SevenNet-0 (machine-learned potential) gives Ti3Ga (Pm-3n) a formation energy of -0.37 eV per atom.
r²SCAN predicts that Hf5GeN8 (R-3m) has a formation energy of -1.45 eV per atom.
RPA@PBEsol gives FeCoS2 (P-4m2) (remark: doubtful: it includes the strain energy of another functional's geometry) a formation energy of -0.43 eV per atom.
optB88-vdW predicts that HfPt2Ni (P4/mmm) has a formation energy of -0.96 eV per atom.
GGA-PBEsol gives TiTa3C2 (P3m1) a formation energy of -0.66 eV per atom.
DFT-LDA gives Hf3S5Te (P31m) a formation energy of -1.54 eV per atom.
r²SCAN+rVV10 gives Sn3Zn2SeSTe3 (Cm) a formation energy of -0.38 eV per atom.
optB88-vdW gives Sn2SiGe2 (Imm2) a formation energy of 0.11 eV per atom.